Computed values

- amorphous HfO₂ with 6.7 OH groups/nm², N atom (bonded to 2 C and Hf; accepting an H bond from O) of intact adsorbed HfCp(NMe2)3, surface coverage 0.84 nm⁻²: HSE06 ΔSCF on r²SCAN+rVV10 geometries (remark: its lab check passed, but had no case like this; one small patch, and a learned potential made the glass; at best metastable, as a reacted form is lower; a bond of the surface opens) nitrogen 1s ionisation energy referred to the adsorbate-free surface's vacuum level after calibration against a single measured line 402.64 eV